Calculated properties

r2SCAN + harmonic transition-state theory predicts that a Ge2O≡Si• center near the interface of HfO2/SiO2 with Si0.75Ge0.25(001) coherently strained to Si (0.4 Å into the Si0.75Ge0.25 from interface 4, the lower (001) face of Si0.75Ge0.25 against SiO2, total charge 0, reaction: Si-H + H2O → Si-OH + H2) (remark: one path at one site in one model; the products have a lower arrangement; only H's modes are counted; no tunnelling; not checked against measurements) has a kinetic isotope effect on the reverse rate, hydrogen over deuterium (at 125 °C) of 2.2 and a kinetic isotope effect on the reverse rate, hydrogen over deuterium (at 400 °C) of 2.0.
r2SCAN + harmonic transition-state theory gives an AsGaIn≡As• centre near the interface of Al2O3 on As-terminated In0.5Ga0.5As(001) (1.4 Å into the In0.5Ga0.5As from interface 2, the lower As-terminated (001) face of In0.5Ga0.5As against Al2O3, total charge 0, reaction: As-H → bare As + H in a nearby bond) (remark: one path at one site in one model; the bonds that change differ from those named; only H's modes are counted; no tunnelling; not checked against measurements) a kinetic isotope effect on the reverse rate, hydrogen over deuterium (at 125 °C) of 2.2 and a kinetic isotope effect on the reverse rate, hydrogen over deuterium (at 400 °C) of 1.7.
r2SCAN + harmonic transition-state theory predicts that a •C≡Si_3 centre near the polar-face 4H-SiC/SiO2 interface (0.8 Å into the 4H-SiC from interface 2, the C face, (000-1), of 4H-SiC against SiO2, total charge 0, reaction: C-H + H2O → C-OH + H2) (remark: one path at one site in one model; only H's modes are counted, with one too many at the saddle; no tunnelling; not checked against measurements) has a kinetic isotope effect on the reverse rate, hydrogen over deuterium (at 125 °C) of 0.9 and a kinetic isotope effect on the reverse rate, hydrogen over deuterium (at 400 °C) of 1.1.
r2SCAN + harmonic transition-state theory gives a Si dangling bond backed by two O and one Si near the SiO2/Si(001) interface (model 2) (0.9 Å into the amorphous SiO2 from interface 1, total charge 0, reaction: Si• + H2O → Si-OH + H) (remark: one path at one site in one model; the bonds that change differ from those named; only H's modes are counted; no tunnelling; not checked against measurements) a kinetic isotope effect on the reverse rate, hydrogen over deuterium (at 125 °C) of 1.3 and a kinetic isotope effect on the reverse rate, hydrogen over deuterium (at 400 °C) of 1.4.